DFT results

La-Au-Zn-Ag compound La₄Au₂Zn₃Ag₃ (Fmm2) by r2SCAN+SOC (remark: doubtful: it includes the strain energy of another functional's geometry) → enthalpy of formation -0.53 eV/atom
Ge3 Hf3 N8 (R3̄m), -3% biaxial strain in the (11-20) plane by r2SCAN → volume 11.3 A^3/atom